Computed values

| formula | symmetry | theory | result |
|---|---|---|---|
| Y3Cu4Si4 | Immm, orthorhombic | r2SCAN+rVV10 | magnetic moment per atom 0.00 μB per atom |
| La3GaO6 | Cmc21 | HSE06 | calculated Eg (direct) 5.65 eV |